| crystal | symmetry | method | result |
|---|---|---|---|
| rock-salt CsCl | - | r²SCAN+rVV10 | electron density of states mass 0.41 m_e; effective density of conduction states at 300 K 6.7e+18 per cm³; distance to the next conduction band 1.87 eV; hole mass 2.6 m_e; hole density of states mass 23 m_e; effective density of valence states at 300 K 2.8e+21 per cm³ |
| Fe2NiPd9 intermetallic | P4/mmm | r²SCAN | energy of formation -0.10 eV per atom |
| Ti4Co2Pt3 intermetallic | P-3m1 | r²SCAN | colour CIELAB (L*) 77; colour CIELAB (a*) 1; colour CIELAB (b*) -2; colour CIELAB (C*) 2 |
| chromium zinc nitride Cr2ZnN | R3m | r²SCAN | states at the Fermi level per eV per atom of its element (Cr 3d) 0.35; states at the Fermi level per eV per atom of its element (Zn 3d) 0.005; states at the Fermi level per eV per atom of its element (N 2p) 0.041 |
| Al7C3N3 | P63mc | r²SCAN | electrons per atom (filled shells, Al 3p) 1.1; band centre from the Fermi level (filled shells, Al 3p) -5.76 eV; electrons per atom (filled shells, C 2p) 3.9; band centre from the Fermi level (filled shells, C 2p) -3.64 eV; electrons per atom (filled shells, N 2p) 4.5; band centre from the Fermi level (filled shells, N 2p) -5.19 eV |
| AgGaSn3 intermetallic | C2/m | r²SCAN | plasma frequency 4.61 eV; rms Fermi velocity 7.66 ×10⁵ m/s; resistivity times mean free path 19.1 ×10⁻¹⁶ Ω m²; lowest plasma frequency 4.13 eV; highest plasma frequency 5.22 eV; resistivity times mean free path along best axis 15.1 ×10⁻¹⁶ Ω m² |
| C6H6BBrO2 | P-1 | r²SCAN+rVV10 | field gradient Vzz (B) 3.07 ×10²¹ V/m²; field gradient's asymmetry (B) 0.37; quadrupole coupling size (B) 3.01 MHz; highest NQR line (B) 1.54 MHz; field gradient Vzz (Br) 71.8 ×10²¹ V/m²; field gradient's asymmetry (Br) 0.10 |
| C8H3B2Br4MnO3 | P-1 | r²SCAN with spin–orbit coupling | valence spin splitting 0.00 meV; valence spin splitting coefficient α 0.00 eV Å; conduction spin splitting 0.00 meV; conduction spin splitting coefficient α 0.00 eV Å |